{"compound": "Sr2HfSiO6", "space_group": "No. 225", "method": "r2SCAN, without spin-orbit coupling, over all directions", "CBM effective mass [m_e]": 0.82}